AuAsO2 (space group P21/m) (+0.8% biaxial strain in the (001) plane) was studied in DD-RSH-CAM, where its computed band gap equals 2.80 eV.
Bi2AsS (space group R-3m, No. 166) was studied in hybrid DFT (HSE06), where its computed band gap equals 0.00 eV.